Within LDA, Ni5GeS2 [I4/mmm, No. 139] is found to have a cell volume per atom of 12.7 Å³ per atom. Within PBEsol, InGaP2 [R-3m] is found to have a cell volume per atom of 22.8 Å³ per atom.